DFT results

Ti2RuBi (P4/nmm)
functional: r²SCAN
magnetization M: 0.00 μB/atom

SrCu2GeS4 (I-42m)
functional: HSE06+D3
magnetization M: 0.00 μB/atom

ZrSi (zirconium monosilicide) (Fm3̄m)
functional: r²SCAN
magnetization M: 0.00 μB/atom

Sr₆Si₂O₉Te (Fm3̄m)
functional: HSE06
magnetization M: 0.00 μB/atom

Cd₃₀SnSe₂₁S₁₁ (Cm)
functional: r²SCAN
magnetization M: 0.00 μB/atom

Cu₂₉Be₃Ge₄ (C2/m)
functional: r²SCAN
magnetization M: 0.00 μB/atom

PdIn (P6/mmm)
functional: r²SCAN
magnetization M: 0.00 μB/atom

Nb₃AlC₂ (P3̄m1)
functional: LDA
magnetization M: 0.00 μB/atom

CsLa₂AgSe₄ (C2/m)
functional: r2SCAN+rVV10
magnetization M: 0.00 μB/atom

CsIr4Ga2Al2 (P4/nmm)
functional: r2SCAN+rVV10
magnetization M: 0.00 μB/atom

KTa4Re2Sb4 (P4/mmm)
functional: r2SCAN+rVV10
magnetization M: 0.00 μB/atom

LiCaYMg₃N₄ (P3m1)
functional: r2SCAN+rVV10
magnetization M: 0.00 μB/atom